Calculated properties

We ran Hartree-Fock on BaSr2Mg2As4 (space group C2/m) (remark: doubtful: it includes the strain energy of another functional's geometry) and found that its Ba3Mg2As4–Sr3Mg2As4 mixing energy (C2/m endmembers as reference) is 44.34 meV/atom.